Simulation summary

monoclinic HfO2 (#14), zirconium-magnesium pair (Zr(Hf)–Mg(Hf)), charge -1, spin 1/2, about C1 symmetry, nucleus: Hf with 7 O at 2.03 to 2.21 Å, 2.16 Å from the atom with the most spin; DD-PBE0 on HSE06 geometries (remark: this charge is never the stable one); net unpaired spin inside the atomic Voronoi polyhedron -0.012 electrons
c-BN, missing nitrogen atom (v(N)), N↑ − N↓ equivalent to 1 μB at q = 0 and 0 μB at q = -1; DFT-HSE06 (remark: such barriers missed their lab check, and real ones can be far lower); classical barrier to electron trapping by the defect in charge state 0, from configuration-coordinate curves 0.02 eV; nonradiative electron capture barrier in the Marcus approximation, charge state 0 before capture 0.03 eV; classical hole-capture energy barrier from the crossing of the configuration-coordinate curves, initial charge -1 2.20 eV; non-radiative hole-capture barrier by Marcus theory, starting from charge state -1 1.66 eV